DFT results

amorphous InGaZnO4 (cooled at 3 K/ps), O atom (bonded to 1 In, 1 Ga and 1 Zn; 3.97 Å from the defect) at an O vacancy holding one H (charge -1; as H on metal; the missing O was bonded to 2 In and 1 Zn; nearest metals In at 1.8 Å, In at 1.8 Å, Zn at 2.0 Å, Ga at 3.0 Å and Ga at 3.4 Å) by r2SCAN (remark: such values missed their lab check; a learned potential made the glass; metals trap two of the electrons, and in HSE06 such forms are almost never as stable as charge +1) => oxygen-17 quadrupolar coupling C_Q 4.77 MHz, asymmetry parameter of the nuclear quadrupole interaction 0.29